Calculated properties

- insertion reaction B(CH₃)₃ + SiCl₂ → CH₃B(CH₃)SiCl₂CH₃ in the gas phase: ωB97X-D3(BJ) 298 K reaction entropy at 1 bar -154.7 J/(mol K), ΔZPE of reaction 6.1 kJ/mol